Computed values

r2SCAN predicts that TiNiPtZn (I4̄m2) has a compression modulus of 194 GPa.
r2SCAN gives AlTeS₂ (R3̄m) a color coordinate L* of 74, a CIELAB a* (+ red, − green) of -1, a CIELAB yellow-blue coordinate b* of 28 and a C* (CIELAB color) of 28.
r²SCAN+U gives LiBiMnF₆ (P3̄1c) an effective mass of conduction electrons within the a–b plane of 0.92 m0 and an electron effective mass along c of 1.0 m0.
r2SCAN predicts that Zr₅ZnSb₃ (P6₃/mcm) has an imaginary part of the interband dielectric function at 3 eV of 13 and an imaginary part of the interband dielectric function at 5 eV of 12.
r²SCAN+U+rVV10 gives V₆O₅F₁₉ (P1) an electron eff. mass (4° off the (100) normal) of 5.6 m0 and an electron effective mass at 4° from the b axis of 6.4 m0.
r2SCAN predicts that VFePt₂ (P4/mmm) has a net spin moment of 0.0 μB/atom.
r²SCAN+rVV10 predicts that C19H12CoN4O4 (Cc) has a m(Co) of 2.52 μB.
r2SCAN gives Ca₂Ir₄AlSi₃ (P4̄m2) (remark: metallic, and in good metals electrons carry most of the heat) a Pugh's ductility index (B/G) of 2.64, a longitudinal acoustic velocity of 5.07 km s⁻¹, a transverse wave speed cT of 2.55 km s⁻¹, a Debye-averaged speed of sound of 2.85 km s⁻¹, a ΘD of 331 K and a minimum phonon thermal conductivity of 0.86 W/(m·K).